Calculated properties

According to r2SCAN-L, a (001) slab of intermetallic Au$_3$Ag$_4$ (space group No. 12) (d$_{slab}$ = 12.5 Å) (remark: doubtful: it includes the strain energy of another functional's geometry) has a surface energy of 0.79 J/m².
According to HSE06, the (10-11) surface of TaZn3 (space group P63/mmc) (9.4 Å film) (remark: doubtful: it includes the strain energy of another functional's geometry) has a surface energy of 2.26 J/m².
At the HSE06 level, the (11-20) surface of HfTiN2 (space group P63/mmc) (7.7 Å film) (remark: doubtful: it includes the strain energy of another functional's geometry) shows a surface energy of 2.74 J/m².
At the HSE06 level, a (100) slab of intermetallic Y$_3$Cu$_2$ (space group No. 65) (d$_{slab}$ = 4.4 Å) (remark: doubtful: it includes the strain energy of another functional's geometry) shows a surface energy of 1.09 J/m².
At the PBEsol level, a (100) slab of intermetallic LaRhSn$_3$ (space group No. 107) (d$_{slab}$ = 7.1 Å) shows a surface energy of 0.92 J/m².
At the r2SCAN level, a (110) slab of ZnHgSSe (space group No. 17) (d$_{slab}$ = 8.1 Å) shows a surface energy of 0.26 J/m².
At the HSE06 level, a (100) slab of AlGa$_4$N$_3$P$_2$ (space group No. 5) (d$_{slab}$ = 7.7 Å) (remark: doubtful: it includes the strain energy of another functional's geometry) shows a surface energy of 1.76 J/m².
According to PBEsol, a (101) slab of intermetallic Ag$_7$Cu$_3$ (space group No. 123) (d$_{slab}$ = 8.5 Å) has a surface energy of 1.37 J/m².
According to PBEsol, the (11-20) surface of Mg2CdZnSe4 (space group P3m1) (8.3 Å film) has a surface energy of 0.37 J/m².
According to HSE06, a (10$\bar{1}$0) slab of intermetallic YbPdPb (space group No. 189) (d$_{slab}$ = 6.8 Å) (remark: doubtful: it includes the strain energy of another functional's geometry) has a surface energy of 0.87 J/m².
According to r2SCAN+D3(BJ), a (010) slab of Cu$_2$GeO$_3$ (space group No. 9) (d$_{slab}$ = 15.9 Å) (remark: doubtful: the cells may differ in a second way, such as a distortion that only some of them made, so their differences needn't come from the stated change) has a surface energy of 0.86 J/m².
According to HSE06, a (11$\bar{2}$0) slab of barium osmium fluoride BaOsF$_6$ (space group No. 166) (d$_{slab}$ = 11.3 Å) has a surface energy of 0.19 J/m².
At the PBEsol level, a (10$\bar{1}$0) slab of intermetallic Hf$_6$ZrTi$_2$ (space group No. 191) (d$_{slab}$ = 4.2 Å) shows a surface energy of 2.16 J/m².
According to r2SCAN+SOC, the (110) surface of Ba8AuIn2 (space group C2/m) (11.2 Å film) has a surface energy of 0.45 J/m².
According to MACE-MPA-0 (machine-learned potential), a (010) slab of barium lanthanum silver sulfide BaLaAgS$_3$ (space group No. 11) (d$_{slab}$ = 4.2 Å) has a surface energy of 0.41 J/m².
At the r2SCAN+SOC level, a (110) slab of yttrium silver selenide Y$_2$AgSe (space group No. 63) (d$_{slab}$ = 7.8 Å) (remark: doubtful: it includes the strain energy of another functional's geometry) shows a surface energy of 1.20 J/m².
At the PBEsol level, a (11$\bar{2}$0) slab of calcium bismuth antimonide Ca$_2$BiSb (space group No. 160) (d$_{slab}$ = 4.9 Å) shows a surface energy of 0.66 J/m².
At the PBEsol level, the (100) surface of Ta6CrRu (space group I4/mmm) (11.2 Å film) shows a surface energy of 2.91 J/m².
According to PET-MAD-S 1.6 (machine-learned potential), a (100) slab of intermetallic MgRuGa (space group No. 38) (d$_{slab}$ = 14.7 Å) has a surface energy of 1.45 J/m².
At the HSE06 level, a (100) slab of yttrium iridium phosphide YIr$_2$P$_2$ (space group No. 129) (d$_{slab}$ = 4.1 Å) (remark: doubtful: it includes the strain energy of another functional's geometry) shows a surface energy of 1.54 J/m².
According to PBEsol, a (100) slab of sodium gallium iodide Na$_4$GaI$_5$ (space group No. 12) (d$_{slab}$ = 13.1 Å) has a surface energy of 0.30 J/m².
At the PET-MAD-S 1.6 (machine-learned potential) level, a (110) slab of intermetallic Sc$_4$RuAg$_3$ (space group No. 123) (d$_{slab}$ = 11.5 Å) shows a surface energy of 1.44 J/m².
According to GAM, a (101) slab of titanium ruthenium silicide TiRu$_5$Si$_4$ (space group No. 123) (d$_{slab}$ = 11.5 Å) (remark: doubtful: it includes the strain energy of another functional's geometry) has a surface energy of 3.44 J/m².
At the rigid-ion Morse (force field) level, a (001) slab of perovskite scandium chromite (d$_{slab}$ = 10.0 Å) (remark: not the ground state) shows a surface energy of 2.46 J/m².